When CrIrTe in Cmcm is calculated with r2SCAN+D3(BJ), the near-Fermi-level density of states (DOS, window half-width ≈ 0.2 eV) is 0.351 states/eV per atom.